First-principles data

[RPBE//r²SCAN+rVV10] hydrogen-terminated silicon (111) with one Si-H bond per top-layer atom, etch step (*Si)3SiH + Br(g) → (*Si)3Si• + HBr(g) (Br• taking H), computational cell spanning 1.15 nm² in the surface plane (remark: r2SCAN+rVV10 missed its lab check on barriers; a barrierless path may exist; semilocal DFT tends to lower or remove radicals' barriers; the saddle may be that of another motion): activation barrier (from the start of the path) = 0.01 eV
[DFT (r2SCAN)] non-crystalline Ga-Zn oxide of metal composition Ga:Zn = 5:1, O atom (bonded to 3 Ga and 1 Zn; 2.39 Å from the defect) at an O vacancy holding one H (charge +1; as H on metal; the missing O was bonded to 3 Ga; nearest metals Ga at 1.7 Å, Ga at 2.7 Å, Ga at 2.8 Å, Ga at 3.1 Å and Ga at 3.4 Å) (remark: such values missed their lab check; a learned potential made the glass): quadrupole coupling C_Q of ¹⁷O = 4.56 MHz, field-gradient asymmetry η = 0.48
[hybrid DFT (HSE06)] ordered Hf₀.₅Zr₀.₅O₂ in Pc, no. 7, F–La complex (F_{O}–La_{Zr}), polar orthorhombic phase, Hf and Zr in alternate (001) planes, charge +1, spin 1/2, on the O site with 2 Hf and 1 Zr at a mean 2.11 Å, about C1 symmetry, nucleus: Zr with 7 O at 2.02 to 2.29 Å, 2.12 Å from the atom with the most spin (remark: a lower, rearranged state exists; the isotropic part lacks core polarization): axial ⁹¹Zr hyperfine coupling b (A∥ = a + 2b) = -0.81 MHz
[LAK with a full core hole on r²SCAN geometries] amorphous In-Ga-Zn-O (In:Ga:Zn = 2:2:1), hydroxyl's O at interstitial H (charge +1) (remark: such values missed their lab check; a learned potential made the glass; some sites include a lasting rearrangement of the glass): centroid of the O K-edge absorption (over 528 to 548 eV, with 1 eV broadening, calibrated to ZnO's measured peak, mean over the 3 sites where it's bonded to 2 In and 1 Ga) = 539.31 eV, centroid of the O K-edge absorption (over 528 to 548 eV, with 1 eV broadening, calibrated to ZnO's measured peak, mean over the 4 sites where it's bonded to 2 In and 1 Zn) = 539.34 eV, centroid of the O K-edge absorption (over 528 to 548 eV, with 1 eV broadening, calibrated to ZnO's measured peak, mean over the 4 sites where it's bonded to 3 In) = 539.29 eV, centroid of the O K-edge absorption (over 528 to 548 eV, with 1 eV broadening, calibrated to ZnO's measured peak, mean over the 5 sites where it's bonded to 1 In and 1 Ga) = 539.76 eV, centroid of the O K-edge absorption (over 528 to 548 eV, with 1 eV broadening, calibrated to ZnO's measured peak, mean over the 4 sites where it's bonded to 1 In, 1 Ga and 1 Zn) = 539.33 eV, centroid of the O K-edge absorption (over 528 to 548 eV, with 1 eV broadening, calibrated to ZnO's measured peak, mean over the 3 sites where it's bonded to 1 In and 1 Zn) = 539.14 eV
[rev-vdW-DF2] Al(CH3)2Cl adsorbed on Al-terminated Al3Ti(110) precovered with 10.0 Cl per nm², 1.4 nm² cell (remark: this method missed its lab check on clean surfaces; the surface itself rearranges; the layer rearranges into a lower form than its reference; an adsorbed state may be short-lived; may include a further rebuilding of the surface): adsorption energy (negative if bound) = 2.38 eV
[RPBE ΔSCF on r²SCAN+rVV10 geometries] bare Ru(0001), C atom (bonded to 3 H and C; one of 3 alike) of intact adsorbed tBuOH, coverage 0.99 per nm² (remark: not checked against measurements): core-level C 1s binding-energy shift (relative to C bonded to 3 H and C in gaseous tBuOH, after adding the adsorbate-free surface's work function) = -0.96 eV
[rev-vdW-DF2 on r²SCAN+rVV10 geometries] non-crystalline GeS₂, one N2 molecule, at one cell's bottleneck, in a ring of 9 Ge and 9 S atoms, centred 2.42 Å from the nearest atom of the undisturbed glass, closest contact N to S 3.11 Å (remark: not checked against measurements; a learned potential made the glass; the energy may include a settling of the glass): barrier to permeation (highest point of the easiest path through the glass, relative to the free gas) = 0.29 eV, barrier to diffusion (highest point of the easiest path through the glass, relative to the lowest site) = 0.55 eV
[DD-r²SCAN] θ-Al2O3 in C2/m, Hf on Al's site, on the Al site with 6 O neighbours at a mean 1.93 Å, net spin 0 μB at charge +1 and 1 μB at charge 0: mass-weighted displacement ΔQ between the charge states (+1/0) = 2.78 amu^½ Å, largest displacement of an atom between the charge states (+1/0) = 0.18 Å
[PBEsol on r²SCAN geometries] Ti2CN in I41/amd, Cd migration by the vacancy mechanism, an ordered alloy, on Ti's site, paired with a vacancy of Ti (remark: the same calculation in r2SCAN missed its lab check; diffusion in real samples may be far faster): activation energy of diffusion with equilibrium vacancies (against bulk Ti) = 10.30 eV
[hybrid DFT (HSE06)] near-interfacial V_O in an amorphous ZrO₂/Al₂O₃ bilayer, both layers amorphous, layer: amorphous ZrO₂, distance from interface 1: 3.2 Å, bonded atoms: 3 Zr (remark: one site in one model): net spin moment (charge state 0) = 0.00 μB, shortest distance across the vacancy, Zr-Zr (charge state 0) = 3.45 Å
[PBEsol on r²SCAN geometries] NbB₂ in P6/mmm, no. 191, Ge hopping between interstitial positions (remark: not checked against measurements; a lower path may be missing): migration barrier (within the (001) plane) = 3.54 eV, upper bound on the migration barrier (in all three dimensions) = 3.54 eV, solution energy at the highest saddle (against bulk Ge) = 12.91 eV, migration barrier as a true interstitial, never resting on a host atom's site = 0.48 eV
[DFT-PBEsol] Mn-doped Σ3 (111)[11̄0] symmetric tilt grain boundary of fcc Ir, 1 solute atom per 0.77 nm² (remark: only its sign in r2SCAN was checked against measurements): Rice-Wang change in the work of separation per solute atom (negative if embrittling) (solute left where the cleavage finds it) = 0.26 eV
[DFT-PBEsol] rutile-phase TiO₂ containing 1 Sc and 1 V in place of Ti atoms per 16 formula units, minimum-energy configuration among those examined, no residual stress, sp. gr. Cm (remark: not checked against measurements): lowest zone-center optical phonon (48-atom cell, no LO-TO splitting) = 53 cm-1, highest zone-center optical phonon (48-atom cell, no LO-TO splitting) = 817 cm-1
[HISS] bixbyite In₂O₃, H–O complex (Hᵢ–Oᵢ), net magnetization 0 μB (q = +1), 1 μB (q = 0), metastable geometry for q = +1 (remark: a lower electronic state was found; one charge is never the lowest (negative U); one vibration describes it poorly; from an extrapolated curve; such barriers missed their lab check, and real ones can be far lower): Marcus capture barrier (electron capture at charge +1) = 0.46 eV
[HSE06 ΔSCF] amorphous Al2O3 on amorphous InGa3Zn2O8, Al atom (bonded to 5 O at 1.79 to 2.02 Å; bonded to the added O; 2.6 Å into the amorphous Al2O3 from the interface) at interstitial O (charge +1; spin moment 1 μB; 2.2 Å into the amorphous Al2O3 from the interface) in a stack (remark: atoms' shifts narrowly missed their lab check; one small model of the interface; the mean of any spin-split line; includes a wider rearrangement of the stack; the frozen core made Al's shifts 12% off in test molecules): core-level Al 2p binding-energy shift (relative to the mean line inside the amorphous Al2O3 without the defect) = 0.17 eV
[hybrid DFT (HSE06)] h-BN in P6₃/mmc, no. 194, B-on-N antisite defect, overall spin moment 1 μB when the defect charge is +1, 0 μB when it is 0 (remark: such values missed their lab check): relaxation energy (charge +1, from the geometry of charge 0) = 0.76 eV, relaxation energy (charge 0, from the geometry of charge +1) = 1.38 eV
[r²SCAN+rVV10] a regular Si-O bond near the interface of amorphous SiO2 on β-Ga2O3(-201), 1.7 Å into the amorphous SiO2 from interface 1, total charge 0, reaction: Si-O + H2 → Si-H + H-O (remark: one path at one site in one model; the bonds that change differ from those named; an end point may not be fully relaxed; not checked against measurements): energy of the final state relative to the neutral site alone and H2 in the gas = 0.16 eV
[ωB97X-D3(BJ)] gaseous Cr(CO)4(PH3)⁻, doublet, anion of: tetracarbonyl(phosphine)chromium: highest Hirshfeld spin population on one carbonyl ligand = 0.22, Hirshfeld spin population on the phosphine ligand = 0.09
[DFT (r2SCAN)] non-crystalline In-Zn oxide of metal composition In:Zn = 1:5, O atom (bonded to 4 Zn at 1.87 to 2.19 Å), pristine, quenched model 6 (remark: such values missed their lab check; a learned potential made the glass): quadrupole coupling C_Q of ¹⁷O = 3.12 MHz, field-gradient asymmetry η = 0.49
[PBEsol ΔSCF on r²SCAN+rVV10 geometries] hydroxylated hexagonal La2O3(0001), with 10.0 OH per nm², F atom (bonded to Mo, and to La of the surface; accepting 2 H bonds from O) of intact adsorbed MoF6, coverage 0.83 per nm² (remark: not checked against measurements; one of several forms of this termination; the surface is metastable, as it has a lower form; a bond of the surface opens; a little less sure, as it converged slowly): core-level F 1s binding-energy shift (relative to F bonded to Mo in gaseous MoF6) = -4.77 eV
[B2GP-PLYP-D3(BJ)//ωB97X-D3(BJ)] gas-phase dissociative ionization e⁻ + V(OH)(OEt)3 → V(OH)(OEt)2 + OEt⁺ (rearranged) + 2 e⁻ (remark: not checked against measurements): thermochemical threshold energy at 0 K = 9.98 eV
[LAK on r²SCAN geometries] amorphous In-Ga-Zn-O (In:Ga:Zn = 5:1:3), Zn atom (bonded to 4 O; 3.93 Å from the defect) at an O vacancy holding one H (charge -1; as H on metal; the missing O was bonded to 2 In and 2 Zn; nearest metals In at 1.6 Å, In at 2.0 Å, Zn at 2.1 Å, Zn at 3.2 Å and Zn at 3.5 Å) (remark: such values missed their lab check; a learned potential made the glass; metals trap two of the electrons, and in HSE06 such forms are almost never as stable as charge +1): quadrupole coupling C_Q of ⁶⁷Zn = 28.2 MHz
[r²SCAN+rVV10] polar orthorhombic (Pca21) HfO2 with La on 6.25% of the cation sites and Ta on 6.25% of the cation sites, (001) film at -2% biaxial strain, one quasi-random Hf28La2Ta2O64 cell, uniform polarization reversal with the polar and spacer layers swapping roles (remark: this method missed its lab check; real films switch at far lower fields): intrinsic coercive field from the path's steepest slope (forward) = 15.6 MV/cm, intrinsic coercive field from the path's steepest slope (backward) = 16.7 MV/cm
[HSE06 on r²SCAN geometries] non-crystalline In-Zn oxide of metal composition In:Zn = 2:1, O atom (bonded to 2 In and 2 Zn at 1.94 to 2.17 Å), pristine, quenched model 8 (remark: such values missed their lab check; a learned potential made the glass): quadrupole coupling C_Q of ¹⁷O = 2.31 MHz
[r²SCAN molecular dynamics] AlF₃, struck Al lattice atom, α-AlF₃ structure, struck atom bonded to 6 F, 176-atom cell, T = 0 K, recoil along [-0.28 1 -0.72 -0.28] (four-index hexagonal axes), 24° off the nearest bond vector, passing 0.8 Å from the F atom 1.6 Å ahead, one 74 eV recoil run: potential energy over the perfect crystal's (at 35.96 fs) = 33.63 eV, potential energy over the perfect crystal's (at 54.44 fs) = 42.19 eV, potential energy over the perfect crystal's (at 80.94 fs) = 44.40 eV, potential energy over the perfect crystal's (at 120.56 fs) = 42.66 eV, potential energy over the perfect crystal's (at 180.64 fs) = 37.54 eV, potential energy over the perfect crystal's (at 270.37 fs) = 30.80 eV
[HSE06 on r²SCAN geometries] amorphous In-Ga-Zn oxide (In:Ga:Zn = 1:2:1), Ga atom (bonded to 5 O; 3.93 Å from the defect) at an O vacancy holding two H (charge 0; as two H on metals; the missing O was bonded to 2 Ga and 1 Zn; nearest metals Zn at 1.7 Å, Ga at 1.9 Å, Ga at 2.1 Å, Ga at 3.1 Å and Zn at 3.3 Å) (remark: such values missed their lab check; a learned potential made the glass): quadrupole coupling C_Q of ⁷¹Ga = 10.7 MHz
[HSE06 on r²SCAN geometries] SiC in F4̄3m, no. 216, B_Si at the Si core of the 30° Shockley partial dislocation, Burgers vector 1/6⟨112⟩, line along ⟨110⟩, glide plane (111), core structure: glide set, with its core atoms paired along the line, one defect per 12.3 Å of line (remark: the same calculation in r2SCAN missed its lab check in Si): binding energy to the dislocation (positive if they attract, Fermi level at mid-gap, charge +1 at the core and -1 in the bulk) = 2.28 eV, binding energy to the dislocation (positive if they attract, charge +1) = 4.30 eV, binding energy to the dislocation (positive if they attract, charge 0) = 2.24 eV, binding energy to the dislocation (positive if they attract, charge -1) = 0.74 eV
[DFT (r2SCAN)] amorphous In-Ga-Zn-O (In:Ga:Zn = 10:1:1), In atom (neighbours O at 2.06, 2.16, 2.19 and 2.25 Å; H at 1.76 Å; nearest metal Zn at 3.12 Å; 1.76 Å from the defect) at interstitial H (charge -1; as H on metal; nearest metals In at 1.8 Å, In at 2.8 Å, Zn at 2.9 Å, Ga at 3.2 Å and In at 3.2 Å) (remark: such values missed their lab check, which had only other elements; a learned potential made the glass; usually not the lowest form at this charge; includes a lasting rearrangement of the glass): quadrupole coupling C_Q of ¹¹⁵In = -278 MHz, field-gradient asymmetry η = 0.46
[hybrid DFT (HSE06)] H interstitial in amorphous In-La-O (In:La = 5:1), averaged over sites (remark: a learned potential made the glass; not checked against measurements; leaves out levels buried in the valence band, so may be too shallow; some of its traps are shallow in r2SCAN, and may ionise in a larger cell): filled Kohn-Sham defect level relative to the conduction band minimum (charge -1, as a hydroxyl beside two trapped electrons) = -0.98 eV
[ωB97M-V//ωB97X-D3(BJ)] gas-phase dissociative electron attachment e⁻ + Sb(NEtMe)2(OH) → Sb(NEtMe)2 + OH⁻ (remark: not checked against measurements): thermochemical threshold energy at 0 K = 1.95 eV
[r²SCAN on HSE06 geometries] monoclinic HfO₂, Pd-for-Hf substitution, charge -1, spin 1/2, about C1 symmetry, nucleus: O with 3 Hf at 2.14 to 2.25 Å and 1 Pd at 2.16 Å, 2.16 Å from the atom with the most spin (remark: in a test radical the isotropic part was over 25% off the all-electron value): isotropic ¹⁷O hyperfine coupling a = -11.5 MHz, axial ¹⁷O hyperfine coupling b (A∥ = a + 2b) = -3.13 MHz
[RPBE on r²SCAN+rVV10 geometries] one Pb atom on free-standing monolayer 1H-MoS2 with three empty S columns about one ring (remark: the same calculation in r2SCAN+rVV10 missed its lab check): binding energy (at its deepest site, against the free atom, positive if bound) = 3.85 eV, energy relative to the free atom (at the transition state for passing through) = -0.27 eV, energy relative to an adatom on the pristine sheet (at its deepest site) = -3.26 eV, energy relative to an adatom on the pristine sheet (at the transition state for passing through) = 0.33 eV